Computed values

r2SCAN, of the electrons alone, at long wavelengths gives MgGa2Te4 in I-4, no. 82 an optical anisotropy Δn of 0.076 and a n of 2.781.
anisotropic Eliashberg theory in PBEsol predicts that KCu2S2 in I4/mmm, no. 139 has a critical temperature within the anisotropic Migdal–Eliashberg formalism of 0.0 K.
DFT (r2SCAN) predicts that TlCu3Se2 in C2/m, no. 12 has an E_f of -0.24 eV/atom.
r2SCAN+rVV10 gives scheelite-type sodium perrhenate a net magnetic moment μ of 0.00 μB per atom.
r2SCAN+rVV10 predicts that InBO2 in P2_1, no. 4 has a volumetric mass density of 4.13 g cm⁻³, a signed distance to the hull of all other phases (positive above) of 129 meV atom⁻¹ and an atomisation energy per atom of 5.58 eV/atom.
r2SCAN, for the best-conducting or the mean polarisation predicts that Ca2PtSiI in R3m, no. 160 (wavelength: 633, thickness: 10) has an energy of the lowest-lying plasmon mode for the most conducting or the mean polarization of 14.64 eV.
DFT (r2SCAN) gives LiNiB in Cmcm, no. 63 a hyperbolic window width ΔE of 0.00 eV, a C*_ab of 10, a CIELAB lightness of 71, a CIE a* of 4, a yellowness (b*) of 9 and a minimum ħω_p over polarizations of 2.91 eV.
DFT (r2SCAN) gives YbPdH3 in Pm-3m, no. 221 a frequency of the highest optical mode at q = 0 neglecting LO–TO splitting of 1216 1/cm, a lowest optical phonon frequency of 100 1/cm and a ν(H) for oscillation in unison with its own images of 890 1/cm.
DFT (r2SCAN) predicts that CaHgOBr2 in C2/m has a theoretical band gap of 2.71 eV.
r2SCAN+rVV10 gives Bi2Mg2Te5 in P-3m1, no. 164 an E_f of -0.59 eV/atom.
DFT (r2SCAN) gives BaGaSn in P3m1 a theoretical band gap of 0.00 eV.
r2SCAN, initial state alone gives PbAl2Te3 in P-3m1, no. 164 (element: Te) an average Te 3d5/2 binding energy in the initial-state approximation of 572.66 eV and a span of 3d5/2 core-level energies over all tellurium sites without final-state effects of 1.34 eV.
rev-vdW-DF2 gives BiCdO2I in P4mm, no. 99 an E_f of -1.09 eV/atom.
r2SCAN+rVV10 predicts that BiSI in P3m1 has a conduction-band effective mass of 1.41 m_e.
DFT (r2SCAN) gives LiScS2 in P3m1 (remark: without LO-TO splitting) a maximum zone-center phonon frequency (no LO-TO splitting) of 413 1/cm.
DFT (r2SCAN) gives Hg4TaCl6 in P-31m, no. 162 a volume of 26.1 Å³/atom.
hybrid DFT (HSE06) gives TlBa2PaO6 in C2/m, no. 12 a theoretical band gap of 3.92 eV.
vdW-DF3-opt2 predicts that NbTeSe in C2/m, no. 12 has a net magnetic moment μ of 0.00 μB per atom.
DFT (r2SCAN) gives KLiZnO2 in C2/m, no. 12 a theoretical minimum direct energy gap of 2.48 eV.
a calculation of effective masses (r2SCAN on HSE06+D3's structure, without spin-orbit coupling) gives TaNbO4Br2 in Pm a highest hole effective mass in any crystal direction of 11.6 m_e, a separation ΔE between the top valence band and the next lower band at the hole band edge of 0.43 eV, a minimum energy separation to the next conduction band for states near the CBM of 0.47 eV and a minimum VB1–VB2 splitting over states near the VBM of 0.10 eV.
DFT (r2SCAN) gives Cs3LaOBr4 in Immm a net magnetic moment μ of 0.00 μB per atom.
r2SCAN, from the optical spectrum predicts that Zr2MoRu in Fm-3m (wavelength: 633, thickness: 10) has a free-carrier plasma energy of 7.11 eV.
DFT (r2SCAN) gives NaH3F4 in R32, no. 155 a static dielectric constant of 3.9.
hybrid DFT (HSE06) predicts that CaB3C4N in Amm2, no. 38 has a volume of 11.6 Å³/atom.
DFT (r2SCAN) gives La2RhO2 in I4/mmm a volume of 20.3 Å³/atom.
r2SCAN+rVV10 predicts that cubic cesium silver antimony bromide has a net magnetic moment μ of 0.00 μB per atom.
Boltzmann transport with scattering in proportion to the density of states (r2SCAN's bands fitted to HSE06's, with spin-orbit coupling) predicts that CuScTe2 in P3m1 (temperature: 600, bands: hse06) has a thermopower of the undoped material at 600 K with DOS-proportional scattering of 457 μV/K.
r2SCAN+rVV10 gives In2TiS2 in P-3m1, no. 164 an E_f of -0.95 eV/atom.
DFT (r2SCAN) predicts that CaLu2H4O2 in Imm2, no. 44 has a high-frequency dielectric constant ε_∞ (r2SCAN) of 4.45.
DFT (r2SCAN) predicts that rock-salt scandium antimonide has a phonon-limited resistivity at room temperature along the most conductive direction (r2SCAN) of 16.82 μΩ-cm, a resistivity anisotropy ρ_max/ρ_min (r2SCAN) of 1, a phonon contribution to the resistivity at 77 K (Ziman formula, r2SCAN meta-GGA) of 2.23 μΩ-cm, a temperature coefficient of the phonon-limited resistivity at room temperature in r2SCAN of 0.37 % per K, a Drude momentum relaxation time at room temperature calculated with r²SCAN of 42.0 fs and a ħω_p (r²SCAN) of 2.63 eV.
the Bethe-Salpeter equation (on r2SCAN's bands) gives beta-SbO2 in C2/c a S_1 exciton binding energy (BSE) of 0.339 eV and an exciton singlet–triplet splitting of 68.2 meV.
a fit to the RPA's screening (on r2SCAN's bands) predicts that Ba2AsCl in P6_3/mmc, no. 194 has a screening parameter μ of 1.15 Å⁻¹.